Simulation summary

crystal & symmetry & system & method & remark & DOS near E$_F$ (about ±0.2 eV) [states/eV per atom] \\
\hline
Sc3Pd2Zn3 & P-62m & (10-10) surface, 6.0 Å film & r²SCAN+D3(BJ) & doubtful & 0.884 \\